Simulation summary

Crystal & Symmetry & System & lab value & Theory & Remark & VBM depth below vacuum [eV] \\
\hline
SnGe2STe2 & Cm & (010) surface, 6.3 Å film & - & HSE06@PBE & - & 5.0 \\
Bi$_5$SbTe$_8$Se & - & two-dimensional crystal & - & HSE06 & doubtful & 5.7 \\
3R-GaSe & - & two-dimensional crystal, 3 layers & GaSe (phase not stated): ionisation energy 5.4 eV & PBE0@PBE & - & 6.0 \\
orthorhombic ordered In$_{0.4}$Al$_{0.6}$P$_{0.8}$As$_{0.2}$ & Imm2 & (100) surface, 6.0 Å film & - & PBE & - & 5.5 \\